First-principles data

With DFT (PBE), we obtain for SnGeS2 [Cm] a heat of formation of -0.30 eV atom⁻¹.
Calculations on Pd$_{2}$SrAs$_{2}$ [No. 129] with PET-OMat-S (machine-learned potential) yield a heat of formation of -0.77 eV atom⁻¹.